Computed values

Within r²SCAN+rVV10, hexagonal BaSn3O4 [P-62c] is found to have a shear modulus G of 25 GPa and a Young's modulus of 64 GPa.
monoclinic Ba2CrO4(0 0 1) [P21/c] was studied in r²SCAN, where its ionization energy equals 1.89 eV.
Zr5AlSb3 [P63/mcm] was studied in r²SCAN, where its cell volume per atom equals 21.2 Å3/atom.
Within r²SCAN, tetragonal CaZr2Rh3 [P4/mmm] is found to have a cell volume per atom of 18.8 Å3/atom.
Within r²SCAN+rVV10, CsSnSbTe3 [P21/m] is found to have a bulk elastic modulus of 20 GPa.
CaPtCd [Pnma] was studied in r²SCAN, where its shear modulus G equals 26 GPa and its Young's modulus equals 71 GPa.
Mg3Ag4In [R-3m] was studied in r²SCAN+rVV10, where its formation energy equals -0.18 eV/atom.
Within r²SCAN, monoclinic Tl3Mo10O30 [C2/m] is found to have a shear modulus G of 33 GPa and a Young's modulus of 82 GPa.
Zr3GeO8 [I-42m] was studied in G0W0 from r²SCAN, before the exciton, where its theoretical G0W0 band gap without excitonic effects equals 6.16 eV.
Within r²SCAN, rhombohedral V6MnGa(11-23) [R-3m] is found to have a workfunction of 4.14 eV.
Within G0W0 from r²SCAN (with r²SCAN's spin-orbit coupling added), orthorhombic Ag2HgSnS4 [Pmn21] is found to have a theoretical min. direct gap (G0W0, incl. SOC) of 0.94 eV and a theoretical offset of the smallest direct gap above the band gap in G0W0 with SOC of 0.00 eV.
Within HSE06, cubic perovskite lead hafnate is found to have a magnetization M of 0.00 μ_B/atom.
rock-salt manganese monosulfide was studied in HSE06, where its theoretical smallest valence-to-conduction band separation at the same k-point equals 3.42 eV.
Within HSE06, monoclinic As4Se2S3 [C2/c] is found to have a theoretical smallest valence-to-conduction band separation at the same k-point of 1.58 eV.
orthorhombic CaNiGe2(1 1 0) [Cmcm] (slab: large) was studied in r²SCAN, where its ΔE_H* (r2SCAN) equals -0.06 eV, its ΔE_S* (r2SCAN) equals -1.752 eV and its E_ads(H) − E_ads(S) (r2SCAN) equals 1.69 eV.
monoclinic Sr2LaSbO6 [P21/c] was studied in r²SCAN, where its donor level depth EC − ED (hydrogenic model) equals 50.56 meV, its aB* of a hydrogen-like donor equals 8.1 Å and its effective static dielectric constant seen by a point charge equals 17.8.
1T-niobium ditelluride [P-3m1] was studied in r²SCAN+D4 (remark: the magnetic order is undecided), where its magnetization M equals 0.00 μ_B/atom.
Ag2ZnSnS4 [I-42m] was studied in an optimally tuned hybrid (PBE-based), where its tuned fraction of short-range exact exchange equals 26.7 % and its quadratic spread of the Wannier function used to tune the functional equals 2.10 Å².
Within r²SCAN, Zr2Fe3Ge [P63/mmc] is found to have a magnetization M of 0.76 μ_B/atom.
Interstitial H in GdMgCu4 [F-43m] was studied in r²SCAN, where its single-atom hydrogen binding energy in the host equals -0.06 eV, its volume occupied by a single inserted H atom equals 3.1 Å^3 and its M_tot(host cell + one H atom) − M_tot(host cell) equals 0.11 Bohr magnetons.
α-aluminium oxide [R-3c] was studied in RPA on RPBE's orbitals, for r²SCAN's lowest face, where its surface formation energy calculated within the random-phase approximation (RPA) equals 1.94 J m-2.
Within r²SCAN+rVV10, monoclinic Y5BiTe5 [Cm] is found to have a bulk elastic modulus of 51 GPa.
Within r²SCAN+rVV10, orthorhombic Cs2Hg3Se4 [Ibam] is found to have a magnetization M of 0.00 μ_B/atom.
Within r²SCAN, the (103) surface of La3Ta2N6 [I4/mmm] is found to have a workfunction of 2.86 eV.